{"compound": "hexagonal La2O3", "system": "migration of the N_O–V_O pair, charge state -1", "method": "RPA+ on r2SCAN's orbitals", "remark": "At the highest saddle the closed shell isn't the lowest electronic state; r2SCAN's gap at that k-point is only 0.43 eV in one structure, and the RPA is unsure at small gaps; this method missed its lab check", "diffusion barrier in the (0 0 1) plane [eV]": 2.13}
{"compound": "Y3GaO6", "space_group": "Cmc2_1", "system": "oxygen vacancy (V_O) diffusion, ion charge: -2, path: the easiest", "method": "HSE06 on a learned potential's paths", "migration energy barrier [eV]": 0.83}
{"compound": "GaSb", "system": "Pd migration by the interstitial mechanism, zinc-blende, charge 0", "method": "RPA+ on r2SCAN's orbitals", "migration energy barrier for 3D percolation [eV]": 0.32}
{"compound": "diamond-cubic C", "system": "diffusion of interstitial copper, charge state 0, unpaired electrons: 1", "method": "r2SCAN", "migration energy barrier for 3D percolation [eV]": 0.24}
{"compound": "BN", "space_group": "F-43m", "system": "C migration by the interstitial mechanism, zinc-blende, charge 0", "method": "r2SCAN", "migration energy (E_m) for three-dimensional transport [eV]": 1.81}
{"compound": "zircon-type ZrSiO4", "system": "diffusion of interstitial nickel, charge state 0", "method": "CCSD(T) embedded in RPA+", "remark": "In this method r2SCAN's two structures are level within 0.03 eV, so they probably aren't its own minimum and saddle, and its own barrier may be higher; this method missed its lab check", "[0 0 1] migration barrier [eV]": 0.01}
{"compound": "Zr3O", "space_group": "R-3c", "system": "diffusion of interstitial oxygen, path: the easiest", "method": "r2SCAN on a learned potential's paths", "migration energy barrier [eV]": 1.75}
{"compound": "rutile GeO2", "space_group": "P4_2/mnm", "system": "diffusion of interstitial molybdenum, charge state +2, unpaired electrons: 2", "method": "HSE06", "[0 0 1] migration barrier [eV]": 1.95}
{"compound": "ZnSe", "system": "diffusion of interstitial carbon, charge state 0, unpaired electrons: 2", "method": "r2SCAN", "remark": "If the spin changes on the way, to 0 unpaired electrons, the barrier in r2SCAN could be as low as 0.99 eV; If the spin changes on the way, to 0 unpaired electrons, the barrier in HSE06 could be as low as 0.88 eV; In r2SCAN, in the smaller cell, this record's own spin lies at only 0.86 eV at the highest saddle of the path with 0 unpaired electrons", "migration energy (E_m) for three-dimensional transport [eV]": 1.39}
{"compound": "SiO2", "system": "C migration by the interstitial mechanism, α-quartz, charge 0", "method": "CCSD(T) embedded in RPA+", "remark": "The r2SCAN search in 72 sites also met a path whose top is at only about 2.5 eV; The lowest form's or the saddle's largest moves, in the smaller cell and then in HSE06, add up to over 0.8 Å, so HSE06's value is less sure; In earlier runs, with structures that HSE06 relaxed itself, its barrier was 3.09 eV, so r2SCAN's may not suit this or the later methods; this method missed its lab check", "migration energy barrier for 3D percolation [eV]": 3.35}
{"compound": "monoclinic ZrO2", "space_group": "P2_1/c", "system": "diffusion of interstitial indium, charge state +3", "method": "r2SCAN", "migration energy in the (-1 0 2) plane [eV]": 2.17, "upper-bound estimate of the three-dimensional migration energy barrier [eV]": 2.31}
{"compound": "LiTaO3", "space_group": "R3c", "system": "As migration by the interstitial mechanism, rhombohedral, charge +3", "method": "HSE06", "migration energy (E_m) for three-dimensional transport [eV]": 3.02}
{"compound": "tetragonal SrTiO3", "space_group": "I4/mcm", "system": "diffusion of interstitial beryllium, charge state +2", "method": "HSE06", "migration energy (E_m) for three-dimensional transport [eV]": 1.30}
{"compound": "BAs", "system": "Pd migration by the interstitial mechanism, zinc-blende, charge 0", "method": "RPA+ on HSE06's orbitals", "remark": "this method missed its lab check", "migration energy barrier for 3D percolation [eV]": 1.04}
{"compound": "Si", "system": "diffusion of interstitial titanium, charge state 0, unpaired electrons: 2", "method": "RPA+ on HSE06's orbitals", "remark": "The program warned of gap_may_close", "migration energy barrier for 3D percolation [eV]": 1.88}
{"compound": "3C-SiC", "space_group": "F-43m", "system": "migration of the Se_Si–V_Si pair, charge state 0, unpaired electrons: 2", "method": "HSE06", "remark": "In r2SCAN the search met a form with two or more host atoms on other elements' sites, 1.6 eV under the path's top", "migration energy (E_m) for three-dimensional transport [eV]": 5.40, "maximum saddle-point energy of jumps in which the solute moves [eV]": 0.66}
{"compound": "rhombohedral LaAlO3", "space_group": "R-3c", "system": "diffusion of interstitial indium, charge state +1", "method": "HSE06", "remark": "r2SCAN's barrier changed by -0.31 eV from the smaller supercell to the larger, so it may not be converged in the cell's size", "migration energy in the (0 0 1) plane [eV]": 0.94}
{"compound": "orthorhombic Si2N2O", "space_group": "Cmc2_1", "system": "diffusion of interstitial copper, charge state 0, unpaired electrons: 1", "method": "HSE06", "[0 0 1] migration barrier [eV]": 0.28}
{"compound": "AlAs", "system": "diffusion of interstitial beryllium, charge state +2", "method": "r2SCAN", "migration energy (E_m) for three-dimensional transport [eV]": 0.98}
{"compound": "InGa3N4", "space_group": "Cm", "system": "indium vacancy (V_In) diffusion, ion charge: 3, path: the easiest", "method": "r2SCAN on a learned potential's paths", "migration energy barrier [eV]": 1.19}
{"compound": "HfO2", "system": "Co migration by the interstitial mechanism, monoclinic, charge +2, unpaired electrons: 1", "method": "RPA+ on r2SCAN's orbitals", "remark": "If the spin changes on the way, to 3 unpaired electrons, the barrier in r2SCAN could be as low as 3.10 eV; If the spin changes on the way, to 3 unpaired electrons, the barrier in HSE06 could be as low as 2.89 eV; this method missed its lab check", "[1 0 1] migration barrier [eV]": 3.60}
{"compound": "pyrochlore Y2Mn2O7", "system": "diffusion of interstitial yttrium, ion charge: 3, path: the easiest", "method": "r2SCAN+U on a learned potential's paths", "migration energy barrier [eV]": 4.72}
{"compound": "corundum Al2O3", "system": "diffusion of interstitial tin, charge state +4", "method": "RPA+ on HSE06's orbitals", "remark": "1 of the search's elastic bands or relaxations gave no result, which could hide a lower path; In r2SCAN a form with the displaced host atom further from the guest, or the host further rearranged, lies up to 0.4 eV below the lowest compact form; r2SCAN's value in the smaller cell, where this and the later corrections are taken, differs from the larger cell's by 0.21 eV; this method missed its lab check", "migration energy barrier for 3D percolation [eV]": 3.99}
{"compound": "MgO", "system": "migration of the Sc_Mg–V_Mg pair, charge state -1", "method": "HSE06", "migration energy (E_m) for three-dimensional transport [eV]": 2.93, "maximum saddle-point energy of jumps in which the solute moves [eV]": 2.93}